Crystal & Space group & System & Method & Remark & Result \\
\hline
HfNbSeTe3 & #6 & Nb_{Te}^{0} (site 2 of 3), 24-atom simulation cell & vdW-DF-cx & - & average DOS within approximately ±0.4 eV of the Fermi level 0.507 states/eV per atom \\
TaWSSe3 & #8 & P_{Se} (site 1 of 6), sublattice concentration 1/12 & rev-vdW-DF2 & - & average DOS within approximately ±0.4 eV of the Fermi level 0.357 states/eV per atom \\
AlB2 & P6/mmm & Au substituting for Al, 12.5% Au & HSE06 & - & average DOS within approximately ±0.4 eV of the Fermi level 0.130 states/eV per atom \\
Y2Ir3Zn & #166 & Ir_{Y}^{0}, 24-atom simulation cell & PBEsol & - & average DOS within approximately ±0.4 eV of the Fermi level 0.811 states/eV per atom \\
CuSbF6 & Fm-3m & Sn substituting for Sb, 1 in 4 & HSE06 & - & average DOS within approximately ±0.4 eV of the Fermi level 0.101 states/eV per atom; spin polarization around the Fermi energy -95.11 %; net spin magnetisation per cell 1 Bohr magnetons; largest atomic spin magnetic moment 0.368 Bohr magnetons \\
Pt3NiAl4 & #123 & V_{Ni}^{0}, 32-atom simulation cell & HSE06 & - & average DOS within approximately ±0.4 eV of the Fermi level 0.302 states/eV per atom \\
CaAg2Sn & #59 & Hf_{Ca}, sublattice concentration 1/8 & PBEsol & - & average DOS within approximately ±0.4 eV of the Fermi level 0.279 states/eV per atom \\
LaPdSn & Pnma & - & HSEsol & - & average DOS within approximately ±0.4 eV of the Fermi level 0.563 states/eV per atom \\
Co2Al5 & #194 & Ga_{Co} (12-fold site), sublattice concentration 1/8 & r2SCAN & - & average DOS within approximately ±0.4 eV of the Fermi level 0.332 states/eV per atom \\
SrCu3 & C2/m & Ca substituting for Sr (20-fold site), 1 in 9 & r2SCAN & - & average DOS within approximately ±0.4 eV of the Fermi level 0.426 states/eV per atom \\
Mg2HfPd9 & P4/mmm & In substituting for Mg, 1 in 4 & BEEF-vdW & - & average DOS within approximately ±0.4 eV of the Fermi level 0.751 states/eV per atom \\
YZr11 & #191 & - & HSE06 & - & average DOS within approximately ±0.4 eV of the Fermi level 0.882 states/eV per atom \\
C11b Ti2Pd & - & Cd_{Ti}, sublattice concentration 1/18 & PBEsol & - & average DOS within approximately ±0.4 eV of the Fermi level 0.863 states/eV per atom \\
Sc2Rh4ZnGa & #123 & - & MS-B86bl & - & average DOS within approximately ±0.4 eV of the Fermi level 0.322 states/eV per atom \\
TaWS4 & #51 & - & r²SCAN+rVV10 & - & average DOS within approximately ±0.4 eV of the Fermi level 0.398 states/eV per atom \\
HfCo6Ge4Si2 & #149 & Pb_{Ge} (site 1 of 3), sublattice concentration 1/12 & r²SCAN+rVV10 & doubtful: the cells may differ in a second way, such as a distortion that only some of them made, so their differences needn't come from the stated change & average DOS within approximately ±0.4 eV of the Fermi level 0.536 states/eV per atom \\
Y7FeI12 & #148 & Sc_{Y} (6-fold site), sublattice concentration 1/14 & PBEsol & - & average DOS within approximately ±0.4 eV of the Fermi level 0.506 states/eV per atom; spin polarization around the Fermi energy -18.26 %; net spin magnetisation per cell 1.927 Bohr magnetons; largest atomic spin magnetic moment 0.264 Bohr magnetons \\
Sr2Cu3Ga4Ge & P-4m2 & Si substituting for Ga (site 1 of 3), 6.25% Si & WC & - & average DOS within approximately ±0.4 eV of the Fermi level 0.373 states/eV per atom \\
CrFe8Ge3 & #5 & near configuration & PBEsol & - & average DOS within approximately ±0.4 eV of the Fermi level 0.960 states/eV per atom; spin polarization around the Fermi energy -9.68 %; net spin magnetisation per cell 32.56 Bohr magnetons; largest atomic spin magnetic moment 2.132 Bohr magnetons; pair association energy (negative favors association) -0.047 eV \\
CaPtAs & #187 & Sr_{Ca}, 12.5% Sr substitution & optB88-vdW & doubtful & average DOS within approximately ±0.4 eV of the Fermi level 0.456 states/eV per atom \\
MgRh2Al & Fm-3m & neutral Mg vacancy, 32-atom cell & LDA & - & average DOS within approximately ±0.4 eV of the Fermi level 0.433 states/eV per atom \\
Hf4NbC5 & #12 & Ti_{Hf} (site 1 of 2), sublattice concentration 1/12 & PBEsol & - & average DOS within approximately ±0.4 eV of the Fermi level 0.219 states/eV per atom \\
PtAgBi6 & R-3 & neutral Ag vacancy, 32-atom cell & r2SCAN & - & average DOS within approximately ±0.4 eV of the Fermi level 0.493 states/eV per atom \\
Hf2ZrAl & #123 & Hf_{Zr}^{0}, 32-atom simulation cell & PBEsol & - & average DOS within approximately ±0.4 eV of the Fermi level 0.778 states/eV per atom \\